GGA-PBEsol gives the aluminum adatom on the mixed aluminum–copper-terminated (20-1) face of CuAl in the C2/m structure (ideal cut, cell with β = 125°) (remark: the same calculation in r2SCAN missed its lab check on pure metals' adatoms; another, rearranged cut of this plane is lower; this ideal face wouldn't be stable in equilibrium) a barrier height for migration along the [0-10] direction of 0.64 eV and an E_m (⊥ [0-10]) of 1.26 eV. HSE06 ΔSCF on r²SCAN geometries predicts that Rh_i in alpha-aluminum oxide (charge +3, atom: Rh with 6 O at 1.95 to 2.06 Å and 1 Al at 2.25 Å, part of the defect) (remark: such values missed their lab check, which had only other elements) has a Rh 3d core-level binding energy shift relative to substitutional Rh on the Al site in charge state 0 of 1.81 eV. r²SCAN predicts that an In atom (neighbours O at 2.06, 2.07, 2.10, 2.30 and 2.34 Å; nearest metal Ga at 3.08 Å; 5.64 Å from the defect) at an O vacancy (charge +1; the missing O was bonded to 1 In and 2 Zn; nearest metals Zn at 2.0 Å, Zn at 2.3 Å, In at 2.3 Å, Ga at 3.3 Å and Ga at 3.5 Å) in amorphous indium gallium zinc oxide with an atomic ratio of In:Ga:Zn = 1:1:2 (remark: a learned potential made the glass; it may ionize in a larger cell; this form is never the stable one in HSE06) has a spin-up minus spin-down s-electron count in the atomic PAW sphere of 0.005 electrons, a p-orbital spin population in the atom's PAW sphere of 0.001 electrons and a d-projected spin population within the atomic PAW sphere of 0.000 electrons. r²SCAN+rVV10 gives polar orthorhombic ZrO2 (space group 29) with cation-site Gd at 12.5% and compensating O vacancies on 3.12% of the O sublattice ((111) thin film under +2% biaxial strain, one quasirandom Zr28Gd4O62 supercell) (remark: the polar phase is strongly distorted; a more distorted form of the stress-free polar phase is lower) a cell volume divided by the number of cation sites of 35.65 Å³, an average polar distortion amplitude per anion, measured from the fluorite positions of 0.207 Å and a σ_in-plane, mean (+ tensile, − compressive) of 5.5 GPa. HSE predicts that wurtzite ZnO containing 41.7 at.% magnesium relative to total cations (cell and ions relaxed to zero stress, one Zn28Mg20O48 SQS cell, single ferroelectric domain) (remark: the same calculation in r2SCAN+rVV10 missed its lab check) has a piezoelectric tensor component d33 of 13.3 pm/V, a piezoelectric tensor component d31 of -5.9 pm/V, a piezoelectric tensor component d15 of -8.7 pm/V and a d33,f of a substrate-clamped film along the c axis of 7.13 pm/V. PBEsol ΔSCF on HSE06 geometries gives an In atom (bonded to 2 O at 2.07 to 2.10 Å and 2 As at 2.65 to 2.67 Å; 0.5 Å into the In0.5Ga0.5As from the interface) in a stack of Al2O3 on In0.5Ga0.5As(001) (cation-term.) (remark: atoms' shifts narrowly missed their lab check; one small model of the interface; the alloy is an ordered stand-in) an In 3d CLS vs. mean BE inside In0.5Ga0.5As of 0.28 eV, an initial-state shift ΔE_B of the In 3d level relative to its mean in the interior of the In0.5Ga0.5As of -0.09 eV and a screening contribution to the In 3d binding energy shift relative to the average in the In0.5Ga0.5As interior of 0.37 eV. RPBE//rev-vdW-DF2 gives orthorhombic Rh2Si (110) (Pnma) (outer planes as cut: Si/Si/Rh/Rh at depths of 0.0/0.2/0.4/0.8 Å, axes: 5.5 × 3.9 × 7.4 Å) (remark: not checked against measurements) an E_vac − E_F of 4.5 eV. a collision-limit estimate on CCSD(T)//PBE0-D3(BJ) gives the gas-phase reaction GaCl2(iPr-amd) → GaCl2 + iPr-amd (iPr-amd: N,N'-diisopropylacetamidinato) (remark: not checked against measurements) a log10 of the upper limit to the high-pressure-limit rate constant (s⁻¹) at 200 °C of -26.8, a log10 of the upper limit to the high-pressure-limit rate constant (s⁻¹) at 300 °C of -18.5 and a log10 of the upper limit to the high-pressure-limit rate constant (s⁻¹) at 400 °C of -12.7. r²SCAN gives Mo_Ni at the Σ5 (310)[001] STGB of CsCl-type NiAl (Ni substitutional site, 2.0 Å off the boundary plane, 1 solute/0.78 nm²) (remark: not checked against measurements) a solute binding energy relative to a substitutional site in bulk NiAl, negative if bound of -0.52 eV. rev-vdW-DF2 gives Co(0001) with adsorbed CH2CHC a smallest bond length between C of the adsorbate and Co of the surface of 1.84 Å, a longest C–C bond in the adsorbed species of 1.46 Å and a longest carbon-hydrogen bond length in the adsorbate of 1.13 Å. r²SCAN predicts that an O atom (bonded to 2 In and 1 Ga; to 2 In, 1 Ga and 1 Zn without the defect; 3.52 Å from the defect) at interstitial H (charge +1; as a hydroxyl; nearest metals Zn at 2.3 Å, In at 2.6 Å, Ga at 2.7 Å, In at 2.7 Å and In at 2.9 Å) in amorphous In-Ga-Zn oxide (In:Ga:Zn = 4:1:1) (remark: not checked against measurements; a learned potential made the glass; includes a lasting rearrangement of the glass; without the cell's charged background, about 0.2 eV higher per unit of positive charge; with the core hole its sign may differ) has an initial-state chemical shift of the O 1s binding energy from its mean in the defect-free film of 0.09 eV and a ΔE_B(O 1s, initial state) with respect to the same site in the defect-free cell of -0.27 eV. r²SCAN gives interstitial H in amorphous In-Zn oxide (In:Zn = 1:5) (charge -1, as a hydroxyl whose O is bonded to Zn at 2.02 Å, In at 2.21 Å, In at 2.42 Å, with the next O 1.8 Å from H) (remark: a learned potential made the glass; this method's wavenumbers just missed their lab check) a harmonic wavenumber of the O–H stretching mode of 3294 cm-1, an O–H bond distance of 0.986 Å and a H Bader charge of 0.60 e. r²SCAN+rVV10//rev-vdW-DF2 gives HCHO(a) → HCO(a) + H(a) on the Cu(111) facet (remark: not checked against measurements) a reaction energy with each species adsorbed separately of 0.20 eV. r²SCAN on HSE06 geometries gives Cu on Si's site in Si2N2O (Cmc21) (charge -1, spin 1, about C1 symmetry, nucleus: Si with 1 O at 1.59 Å and 3 N at 1.74 Å, 3.06 Å from the atom with the most spin) (remark: the isotropic part lacks core polarization) an isotropic HFCC of ²⁹Si of -5.82 MHz and an anisotropic part b of the silicon-29 hyperfine interaction (where A∥ = a + 2b) of -1.20 MHz. rev-vdW-DF2 predicts that CH3C(CH)CH(ads) → CH3CCH(ads) + CH(ads) on Mo(321) (remark: this method missed its lab check) has a forward barrier E_a,fwd, referenced to the adsorbed reactant of 0.78 eV. DD-PBE0 on HSE06 geometries predicts that interstitial Co in 4H-SiC (P63mc) (4H polytype, charge 0, spin 1/2, about Cs symmetry, nucleus: Co with 4 C at 1.94 to 2.03 Å and 6 Si at 2.20 to 2.32 Å, part of the defect and with the most spin) (remark: transition-metal guests' couplings missed their lab check; this charge is never the stable one; the orbital term is left out, and may be large) has a ⁵⁹Co Fermi contact coupling constant of -110 MHz and a b(⁵⁹Co) (defined by A_∥ = a + 2b) of -117 MHz.